## RbSrPuCl6 (P-31c)
r²SCAN+U results
band centre from the valence band top (filled shells, Cl 3p): -2.66 eV

## Mg3Ni6Si2 (Im-3m)
r2SCAN results
bulk modulus: 112 GPa

## Chevrel-phase NdMo6Se8
r2SCAN results
shear modulus: 39.1 GPa
Young's modulus: 100 GPa
Poisson ratio: 0.28
density: 7.12 g/cm³
hydrostatic bulk modulus: 73.8 GPa
universal anisotropy index: 0.63

## NiPd3As2 (Ibam)
r2SCAN results
plasma frequency: 3.94 eV
rms Fermi velocity: 3.70 ×10⁵ m/s
resistivity times mean free path: 13.1 ×10⁻¹⁶ Ω m²
lowest plasma frequency: 3.64 eV
highest plasma frequency: 4.38 eV
resistivity times mean free path along best axis: 11.8 ×10⁻¹⁶ Ω m²